Simulation summary

Crystal  Symmetry  Case  Method  Remark  Result
Rb2InGaTe4  I-42m, no. 121  temperature: 600, bands: hse06, carriers: electrons, doping: 19  AMSET without the carriers' screening of phonons (r2SCAN's bands fitted to HSE06's, with spin-orbit coupling)  -  μ_n at 600 K from AMSET 37 cm2/V·s; electron drift mobility along the second-best axis at T = 600 K from AMSET 35 cm2/V·s; relative contribution of polar optical phonons to electron scattering in the pure crystal at 600 K 99 %; inverse electron lifetime due to polar phonons in the impurity-free crystal at 600 K 141.4 per ps; electron mobility at n = 10¹⁹ cm⁻³ and 600 K (AMSET) 32 cm2/V·s; electrical conductivity at an electron concentration of 10¹⁹ cm⁻³ and 600 K (AMSET) 52 S/cm
Gd2Si2O7  P21/c, no. 14  -  HSE06  -  calculated E_g^dir 6.43 eV
MgBe2P2  P-3m1, no. 164  -  r2SCAN+rVV10  -  volumetric mass density 2.44 g/cm3; decomposition energy (negative if stable) -89 meV/atom; cohesive energy (E_coh) 3.92 eV/atom
K2NiF6  Fm-3m  -  HSE06  -  calculated electronic band gap 4.6 eV
Ti4SnV2O15  C2/c  -  Meep, on r2SCAN+U with the gap of HSE06  -  WGP extinction ratio at 248 nm 43.9 dB; TM transmittance of the wire-grid polarizer at 248 nm 40 %
KBaInWO6  F-43m, no. 216  -  r²SCAN  -  volume 14 A^3/atom
TlCoAsO4  P21, no. 4  temperature: 300  Boltzmann equation in r2SCAN+U  without scattering by spins  orientation-averaged phonon thermal conductivity at T = 300 K from r²SCAN+U Boltzmann transport calculations 0.65 W/m-K; lattice thermal conductivity along the least conductive direction at 300 K (BTE, r2SCAN+U) 0.51 W/m-K; lattice thermal conductivity anisotropy κ_max/κ_min at 300 K (r2SCAN+U, BTE) 1.57
scheelite-type SrMoO4(112) surface  I41/a, no. 88  -  r²SCAN  -  surface energy per unit area 0.6 J m⁻²
Ag2NOF7  P21  -  r2SCAN+rVV10  -  bulk modulus B 27 GPa
FeCo2Si6  I4/mmm, no. 139  -  r²SCAN  -  volumetric mass density 4.99 g/cm3; decomposition energy (negative if stable) 71 meV/atom; cohesive energy (E_coh) 4.97 eV/atom; total density of states (TDOS) at E_F 0.42 per eV per atom
MgHfZrN3  Imm2, no. 44  -  r²SCAN  -  volume 11 A^3/atom
TiMoTeSeS2  P-3m1, no. 164  -  rev-vdW-DF2  -  magnetic moment 0.0 μB/atom